DFT results

an isolated pair of neutral K and Rb atoms, lowest electronic state found, relative to the separate atoms | scalar-relativistic LDA (remark: not checked against measurements) | E_int at R = 0.25 Å 7697.9 eV | E_int at R = 0.3 Å 5032.2 eV | E_int at R = 0.35 Å 3491.1 eV | E_int at R = 0.4 Å 2507.7 eV | E_int at R = 0.45 Å 1780.3 eV | E_int at R = 0.5 Å 1293.6 eV
gaseous HfMeF, name: fluoro(methyl)hafnium | ωB97X-D3(BJ) | zero-point energy 0.949 eV | smallest harmonic wavenumber 104 1/cm | highest harmonic vibrational frequency 3149 1/cm
amorphous multicomponent oxide with In, Ga and Zn cations in a mole ratio of 10:1:1, In atom (bonded to 5 O; 3.84 Å from the defect) at interstitial H (charge +1; as a hydroxyl; nearest metals Ga at 2.4 Å, In at 2.6 Å, In at 2.9 Å, In at 3.1 Å and In at 3.3 Å) | LAK on r2SCAN geometries (remark: such values missed their lab check, which had only other elements; a learned potential made the glass; includes a lasting rearrangement of the glass) | ¹¹⁵In quadrupole coupling C_Q (eQV_zz/h) 240 MHz
the reaction C2H6* → C2H5* + H* on Si-terminated CoSi2(111) | harmonic transition-state theory on RPBE//rev-vdW-DF2 (remark: the reactant is unbound in this method, so this means little) | log10 of the forward rate coefficient in s⁻¹ at 200 °C -3.2 | log10 of the forward rate coefficient in s⁻¹ at 300 °C -0.7 | log10 of the forward rate coefficient in s⁻¹ at 400 °C 1.1
β-Si3N4(0001) with 6.0 NH2 and 6.0 NH per nm², adsorbed product of the step Hf-N-H* + WF6 → Hf-N-WF5* + HF (earlier: HfCl4 binds at N-H and loses Cl as HCl, then NH3 replaces the grafted group's Cl with NH2, releasing HCl (three times)), coverage 0.67 per nm² | r2SCAN on r2SCAN+rVV10 geometries (remark: the product may have lower forms) | change in vacuum level on adsorption (after minus before) 1.53 eV
Ce-doped o-HfO2 (Pca2₁) at 12.5% cation substitution with clustered dopants, Pbcm-mediated uniform switching, O displaced through the metal planes, Hf28Ce4O64 supercell, no external stress | r2SCAN+rVV10 (remark: this method missed its lab check; real films switch at far lower fields) | theoretical intrinsic coercivity from the steepest slope of the polarization-reversal path, forward 17.7 MV/cm | intrinsic coercive field from the maximum slope of the switching path, backward 17.8 MV/cm
sodium–selenium neutral-atom pair in isolation, lowest state found, head-on (180° c.m. scattering), c.m. energies | scalar-relativistic r2SCAN (remark: not checked against measurements) | distance of closest approach at 1 eV 1.831 Å | distance of closest approach at 3 eV 1.701 Å | distance of closest approach at 10 eV 1.457 Å | distance of closest approach at 30 eV 1.169 Å | distance of closest approach at 100 eV 0.890 Å | distance of closest approach at 300 eV 0.676 Å
non-crystalline HfO2 carrying 6.7 OH per nm² of surface, surface O atom (bonded to H and Hf, and to Sn of the adsorbate; donating an H bond to O; 1.7 Å below the adsorbate-free surface's top heavy atom; one of 2 alike) beside reacted Sn(NMe2)4 (turned into C8H25N4Sn (with H from the slab, on Hf and O)), adsorbed at a surface density of 0.84 × 10¹⁴ per cm² | r2SCAN+rVV10 (remark: one small patch, and a learned potential made the glass; other products may be lower) | r(O-H) 0.97 Å | r(O-Hf) 2.15 Å | bond length between surface O and adsorbate Sn 2.15 Å | r(H···O) as hydrogen-bond donor 2.21 Å